ScZrRhCu [F-43m] / LDA (VWN) / density of states within about 0.2 eV of the Fermi level: 0.770 states/eV per atom / mean Fermi velocity: 3.815 10⁵ m/s
HfPd$_6$Zn [P4/mmm], +1.5% (001) biaxial strain / HSE (remark: without LO-TO splitting) / highest zone-center phonon: 204 cm-1
W$_2$IrNiCu$_2$Al$_2$ [P$\bar{4}$m2] / GGA-PBEsol / volume: 13.4 Å³/atom
In$_3$AlN$_4$ [P$\bar{4}$3m] / GGA-PBEsol (remark: without LO-TO splitting) / highest zone-center phonon: 631 cm-1